When La3PdPtGe4 [Cm] is calculated with PBEsol, the cell volume per atom is 22.4 Å3/atom.